Calculated properties

| crystal | symmetry | method | bulk modulus [GPa] |
|---|---|---|---|
| CsK5Cl6 | C2/m, No. 12 | PET-OMat-S (machine-learned potential) | 15 |